amorphous InGaZnO4 generated with a cooling rate of 270 K/ps, O atom (bonded to 2 In and 1 Ga; 3.45 Å from the defect) at interstitial H (charge -1; as a hydroxyl; nearest metals Ga at 2.4 Å, In at 2.5 Å, Zn at 2.5 Å, In at 2.8 Å and In at 2.8 Å) by HSE06 on r2SCAN geometries (remark: such values missed their lab check; a learned potential made the glass; metals trap two of the electrons, and in HSE06 such forms are almost never as stable as charge +1; includes a lasting rearrangement of the glass; the sign means little, as η is near 1) → C_Q (e²qQ/h) of ¹⁷O 3.27 MHz